CoIr3 (Pmm2) by DFT (r2SCAN) → average Bader volume of Co 9.7 Å^3, average Bader volume of Ir 14.9 Å^3